Computed values

crystal  space group  system  method  result
cobalt silicide (Co<sub>2</sub>Si<sub>3</sub>)  P6<sub>3</sub>/mmc, No. 194  (20-21) facet, nonmagnetic calculation  DFT (r2SCAN)  surface energy γ 1.9 J m⁻²
hafnium titanium carbide (Hf<sub>2</sub>Ti<sub>3</sub>C<sub>4</sub>)  C2/m, No. 12  -  DFT (r2SCAN)  middle principal plasma frequency normalised by the highest 0.85; total solar absorptance of a smooth, flat surface 53 %; visible light transmittance of a film 10 nm thick 29 %; plasmonic quality factor −ε<sub>1</sub>/ε<sub>2</sub> at 633 nm 0.00; reflectance at 633 nm 43 %; reflectance contrast between polarisations at 633 nm 10 points